compound & space group & functional & volume [Å³/atom] \\
\hline
Ti5SnS4 & P-6m2 & GGA-PBE & 16 \\